Q: What does DFT (r2SCAN) give for Mg2NiRuGe2 (#72)?
A: The free-carrier plasma frequency is 3.22 eV, the root-mean-square Fermi velocity is 4.12 ×10⁵ m/s, the ρ0λ product is 20.4 ×10⁻¹⁶ Ω m², the lowest free-carrier plasma energy is 2.61 eV, the largest principal value of ωp is 4.03 eV and the ρλ product along the best axis is 13.5 ×10⁻¹⁶ Ω m².